Calculated properties

GaFeSr₂O₅ (Cmc2₁) by r²SCAN+U -> electron mass parallel to the a-axis 2.6 mₑ, effective electron mass in the c direction 6.9 mₑ
RuRh5B4 (C2/m) by DFT (r2SCAN) -> bulk elastic modulus 261 GPa
MoTi₂Si₆ (C222) by DFT (r2SCAN) -> 3d-projected local density of states at the Fermi level per eV per titanium atom 0.60, 4d-projected local density of states at the Fermi level per eV per molybdenum atom 0.50, 3p-projected local density of states at the Fermi level per eV per silicon atom 0.079
Ag₂LaAs₂ (I4/mmm) by DFT (r2SCAN) -> volume per atom 21.6 Å3/atom
Cu₆Cs₇F₁₉ (P2₁/c) by r²SCAN shifted to the HSE06 gap -> photon energy at which the direct absorption coefficient reaches 1 μm⁻¹ 4.70 eV, theoretical optical absorption onset relative to Eg 0.03 eV, photon energy at which the direct absorption coefficient reaches 10 μm⁻¹ 4.70 eV, coefficient of direct absorption for 589 nm light 0.00 per μm, ideal solar cell efficiency η (thickness L = 0.5 μm, direct absorption) 0.0 %
Ir₂Y₂Sr (I4/mmm) by DFT (r2SCAN) -> imaginary part of the interband dielectric function at 0.5 eV 42, imaginary part of the interband dielectric function at 0.75 eV 38, imaginary part of the interband dielectric function at 1 eV 19, imaginary part of the interband dielectric function at 1.25 eV 13, imaginary part of the interband dielectric function at 1.5 eV 14, imaginary part of the interband dielectric function at 2 eV 17
CrTaO5 (Pnma) by r²SCAN+U -> Cr atomic magnetic moment μ(Cr) 0.79 Bohr magnetons
CrBa₂S₃ (Pnma) by r²SCAN+rVV10 -> mean Bader basin volume V_Bader of Ba 26.7 Å3, mean Bader basin volume V_Bader of Cr 13.6 Å3, mean Bader basin volume V_Bader of S 31.1 Å3
PrGeSi (Imma) by DFT (r2SCAN) -> ΔEf -0.65 eV atom⁻¹
Au6Zn2In (C2/m) by DFT (r2SCAN) -> principal component of the electric field gradient at the zinc site 3.41 ×10²¹ V/m², EFG asymmetry parameter η at the Zn site 0.09, Zn quadrupolar coupling constant CQ (absolute value) 10.1 MHz, highest pure quadrupole resonance frequency of zinc 3.02 MHz, principal component of the electric field gradient at the indium site -9.62 ×10²¹ V/m², EFG asymmetry parameter η at the In site 0.51
UCeTl₂O₆ (Fm3̄m) by r²SCAN shifted to the HSE06 gap -> long-wavelength index of refraction 2.39, ε∞ 5.70, real part of the complex refractive index at 589 nm 2.52, photon energy at which the direct absorption coefficient reaches 1 μm⁻¹ 3.01 eV, theoretical optical absorption onset relative to Eg 0.27 eV, photon energy at which the direct absorption coefficient reaches 10 μm⁻¹ 3.66 eV
Sr3Al2Ge4 (C2/m) by DFT (r2SCAN) -> C44 33.3 GPa, C55 37.7 GPa, C66 45.9 GPa, C15 2.3 GPa, C25 -5.3 GPa, C35 -0.8 GPa
ZrPd₂Se₃ (P2₁/m) by r²SCAN+rVV10 -> N(EF) 0.63 per eV per atom
K₄Na₂Pd(HIO₆)₂·8H₂O (P1̄) by DFT (r2SCAN) -> K 3p electron count per atom (filled states) 6.0, occupied K 3p band centre relative to the VBM -12.56 eV, Pd 4d electron count per atom (filled states) 8.5, occupied Pd 4d band centre relative to the VBM -1.42 eV, H 1s electron count per atom (filled states) 0.4, occupied H 1s band centre relative to the VBM -7.66 eV
NbICl₃ (Immm) by hybrid DFT (HSE06) -> theoretical energy gap 1.99 eV
MgZr4Zn5 (P4/mmm) by DFT (r2SCAN) -> Zr 4d electron count per atom (filled states) 3.6, centroid of the occupied Zr 4d PDOS (EF = 0) -1.81 eV, Zn 3d electron count per atom (filled states) 9.9, centroid of the occupied Zn 3d PDOS (EF = 0) -7.44 eV
Ag₅PTe₄Br₂ (Amm2) by r²SCAN+rVV10 -> distance to the convex hull 45 meV per atom, cohesive energy per atom 2.84 eV atom⁻¹, ρ_calc 6.30 g/cm³, formation energy per atom including spin-orbit coupling -0.136 eV atom⁻¹
cesium hexafluoroiodate(V) (R3̄) by DFT (r2SCAN) -> hole effective mass mh* in the (001) plane 16 mₑ, effective mass of holes in the c direction 20 mₑ
AlCo₅Hf₂B₂ (P4/mbm) by DFT (r2SCAN) -> Hf atomic magnetic moment μ(Hf) -0.08 Bohr magnetons, B atomic magnetic moment μ(B) -0.04 Bohr magnetons
C₂₀H₁₆N₂O₈ (P1̄) by r²SCAN+rVV10 -> elastic shear modulus 6.3 GPa, Young modulus 16.4 GPa, Poisson ratio (ν) 0.31, ρ_calc 1.59 g/cm³, hydrostatic bulk modulus 13.9 GPa, AU 3.8
Pt₅Ni₇ (Pmmm) by DFT (r2SCAN) -> total magnetic moment per atom 0.67 μB/atom
Na2PuSbS4 (P2/m) by DFT (r2SCAN) -> CBM effective mass 13.00 mₑ
AlPtPdBa (R3m) by DFT (r2SCAN) -> bandgap calculated with spin–orbit coupling (SOC) 0.00 eV
CsLaW2O8 (C2/c) by DFT (r2SCAN) -> theoretical smallest same-k valence-to-conduction gap with SOC 4.19 eV